formula; method; remark; thermochemical threshold energy at 0 K [eV]
loss of Br⁻ from CHBr2 on gas-phase electron attachment to leave neutral CHBr; ωB97M-V//ωB97X-D3(BJ); "not checked against measurements; a ground state's spin is unsure"; -0.33
gas-phase electron-impact dissociative ionization RhI(CO)3 + e⁻ → CO⁺ + RhI(CO)2 + 2e⁻; PBE0-D3(BJ)//ωB97X-D3(BJ); not checked against measurements; 15.50